Computed values

Compound, Case, Theory, Remark, Gain of s electrons in the atom's sphere (relative to the same atom without the defect)
low-density a-InGaZnO4 model with ρ = 5.24 g·cm⁻³, "In atom (with a share of the trapped electrons; neighbours O at 2.19, 2.22, 2.25 and 2.42 Å; nearest metal In at 2.93 Å; 1.65 Å from the defect) at an O vacancy (charge 0; the missing O was bonded to 2 In and 1 Zn; nearest metals In at 1.6 Å, In at 1.7 Å, Zn at 2.2 Å, Ga at 3.2 Å and Zn at 3.3 Å)", r2SCAN, a learned potential made the glass, 0.14